Calculations on TaSn2 (I4/mcm) with TPSS yield a density of states within about 0.4 eV of the Fermi level of 0.563 states/eV per atom.

With HSE06 hybrid DFT, we obtain for Mg3PdZn2 (P4/mmm) (remark: doubtful: it includes the strain energy of another functional's geometry) a formation energy of -0.36 eV/atom.

Calculations on As2Se3 (P-3m1) (+2.4% biaxial strain in (0001), no Poisson relaxation) with rev-vdW-DF2 (remark: without LO-TO splitting) yield a highest zone-center phonon of 234 cm-1.

Calculations on thortveitite-type Sc2Si2O7 with HSE06 hybrid DFT yield a theoretical band gap of 6.39 eV.

With r2SCAN meta-GGA, we obtain for LiC2O2 (C2/m) a lowest optical phonon at the zone centre (negative if imaginary) of 89.77 cm⁻¹.

Calculations on RbKMgGeO4 (I-4) with SevenNet-l3i5 (machine-learned potential) yield an elastic Debye temperature of 303.7 K.

With HISS+SOC, we obtain for TaWMo2C4 (P2/m) a theoretical band gap of 0.00 eV.

Calculations on CdInPSe (R3m) with DFT (PBEsol) yield a lowest optical phonon at the zone centre (negative if imaginary) of 40.88 cm⁻¹.